DFT results

| crystal | case | method | remark | log10 of the site-normalised net rate (s⁻¹) at 150 °C, parallel reactions not considered | log10 of the site-normalised net rate (s⁻¹) at 250 °C, parallel reactions not considered | log10 of the site-normalised net rate (s⁻¹) at 350 °C, parallel reactions not considered |
|---|---|---|---|---|---|---|
| OH-terminated monoclinic HfO2(-111) (2.3 terminal and 2.3 bridging OH nm⁻²) | reaction [C6H6N]* + Hf(NMe2)4 → NMe2* + [C6H6N]Hf(NMe2)3 (Hf(NMe2)4 = tetrakis(dimethylamido)hafnium) at a full inhibitor layer of aniline (bound by aniline + OH* → C6H6N* + H2O; 4.6 per nm²), 1.31 nm² cell, gas at 10 Pa | transition-state theory on optB88-vdW//r2SCAN+rVV10 | not checked against measurements; from a constrained structure, not a true saddle; the final products' energy is unknown; with estimated vibrations | -94.2 | -77.9 | -66.7 |